## HfZrTi2Ni2Ru2 (space group P-4m2)
DFT-PBEsol results
elastic constant C33: 216.5 GPa
elastic constant C44: 60.11 GPa
VRH Poisson's ratio: 0.397
polycrystalline P-wave velocity: 5.059 km/s
isotropic aggregate V_S: 2.089 km/s
Debye characteristic temperature from elastic data: 285.1 K

## GeSi7 (space group R-3m, rhombohedral), +2.4% biaxial strain parallel to (0001)
DFT (LDA) results
mean density of states in a window of roughly ±0.2 eV centred on E_F: 0.457 states/eV per atom
E(ε) − E(0): 12.42 meV per atom
mean in-plane stress (negative in compression): 3.635 GPa

## Sc2InGaO6 (space group R-3, rhombohedral), R-3-ordered, unlike-pair fraction 33%
DFT-r2SCAN results
density ρ: 4.968 g/cm^3
mean distance to the closest neighbouring atom: 2.010 Å
length of lattice vector a: 5.322 Å
unit cell dimension c: 30.28 Å

## CrFe3 (space group R-3m, rhombohedral)
DFT (LDA) results
net spin moment: 1.37 Bohr magnetons per atom

## Pd5Au2Cu (space group I4/mmm, tetragonal), uniaxial strain ∥ [100]: +2.25%
DFT-r2SCAN results
mean density of states in a window of roughly ±0.2 eV centred on E_F: 0.936 states/eV per atom
E(ε) − E(0): 2.983 meV per atom
uniaxial tensile stress (negative in compression): 2.566 GPa

## FeIrMnGa (space group F-43m, cubic)
HSE12s results
net spin moment: 2.15 Bohr magnetons per atom

## Fe13Ir3 (space group P4/mmm, tetragonal)
SevenNet-l3i5 (machine-learned potential) results
atomic volume: 11.8 Å^3/atom

## In3Te2S2 (space group C2/m)
DFT-r2SCAN results
ΔH_f: -0.51 eV/atom